Computed values

| formula | case | method | remark | lower-bound log₁₀ uptake-rate ratio, oxidised TiN/SiO2, at 150 °C | log10(rox-TiN/r_SiO2) upper bound (150 °C) |
|---|---|---|---|---|---|
| TiN(111), with a full layer of O in the places of the next N, and H on one O in three versus amorphous SiO2 with 4.1 OH per nm² | initial uptake of Hf(NO3)4 with no inhibitor, precursor at 10 Pa | transition-state theory on rev-vdW-DF2//r²SCAN+rVV10 (no better than guessing on published processes) | this method missed its lab check on sticking probabilities; first steps on ideal surfaces, not a film's selectivity; one patch of a glass that a learned potential made; the limits are for a further step that takes 1 s or no time; the slab has a lower form; this approach missed its lab check on selectivity; uptake on oxidised TiN is rough | 0.8 | 4.7 |